DFT results

Q: What does HSE06 give for V_O–2H complex near the interface of a-Al2O3 on a-SiO2 (2.1 Å into the a-Al2O3 from interface 1) (remark: one site in one model; this method missed its lab check)?
A: The thermodynamic transition level ε(+2/0) relative to the valence band maximum of amorphous Al2O3 is 3.14 eV.